When TaNb4Mo [Cmmm] (-2% uniaxial strain along [100]) is calculated with LDA, the density of states within about 0.2 eV of the Fermi energy is 1.198 states/eV per atom.
When Li7Sb [P-6m2, #187] is calculated with OFR2, the density of states within about 0.2 eV of the Fermi energy is 0.294 states/eV per atom.
When ordered Hf0.25Ti0.75N [Pmmm, #47] is calculated with rSCAN, the density of states within about 0.2 eV of the Fermi energy is 0.386 states/eV per atom.
We ran HSE06 on Ta4NiCo [I422, #97] (+1% [001] uniaxial strain) and found that its density of states within about 0.2 eV of the Fermi energy is 0.733 states/eV per atom, its strain energy is 1.650 meV/atom and its uniaxial stress (tension positive) is 3.469 GPa.
When Pd2Ni3Sn2 [R-3m, #166] is calculated with r²SCAN, the density of states within about 0.2 eV of the Fermi energy is 0.576 states/eV per atom.
Experimentally, unstrained VPt3 (phase not stated) has an ordered moment of 1 μB (for V, 1.7 K, atomically ordered). We ran r²SCAN on VPt3 [Pm-3m] (-2% uniaxial strain along [111]) and found that its density of states within about 0.2 eV of the Fermi energy is 0.930 states/eV per atom, its spin polarisation near the Fermi level is 62.08 %, its largest atomic spin magnetic moment is 1.721 μ_B, its strain energy is 7.019 meV/atom and its uniaxial stress (tension positive) is -7.732 GPa.
We ran PBEsol on NiRuAl2 [I-4m2, #119] and found that its density of states within about 0.2 eV of the Fermi energy is 0.981 states/eV per atom and its mean magnitude of the group velocity on the Fermi surface is 2.302 10⁵ m/s.
When Ta5Ru [C2/m, #12] (+1.5% [010] uniaxial strain) is calculated with r²SCAN, the density of states within about 0.2 eV of the Fermi energy is 0.650 states/eV per atom, the strain energy is 2.474 meV/atom and the uniaxial stress (tension positive) is 3.183 GPa.
When HfTaB4 [Immm] is calculated with optB86b-vdW, the density of states within about 0.2 eV of the Fermi energy is 0.233 states/eV per atom.
We ran HSE12 on PtNiCuAl3 [P4mm, #99] and found that its density of states within about 0.2 eV of the Fermi energy is 0.182 states/eV per atom.
When BaIr [R-3m, #166] (at 8 gigapascals) is calculated with HSE06, the density of states within about 0.2 eV of the Fermi energy is 0.418 states/eV per atom and the largest atomic spin magnetic moment is 0.082 μ_B.
When SrAgIn2Ge [I4mm, #107] is calculated with optB88-vdW, the density of states within about 0.2 eV of the Fermi energy is 0.252 states/eV per atom.